DFT results

| Compound | System | Functional | Mean number of surface anchoring bonds [per molecule] | Bond length ⟨r(O_mol–Rh_surf)⟩ [Å] |
|---|---|---|---|---|
| pristine Rh(111) | ordered monolayer of the phosphonic acid C2H7O3P (R-PO(OH)2 → RPO3H* + ½ H2, R = ethyl), 4.02 molecules per nm², 1 per cell | rev-vdW-DF2 | 2 | 2.12 |